DFT results

We ran rev-vdW-DF2 on N2H4 on CH2CHCHCH2/Ru(0001) at a precoverage of 2.0 CH2CHCHCH2/nm² (1.02 nm² cell) and found that its minimum adsorbate–surface N–Ru distance is 2.20 Å, its N–H bond distance in the adsorbate is 1.03 Å and its length of the N–N bond in the adsorbed state is 1.47 Å.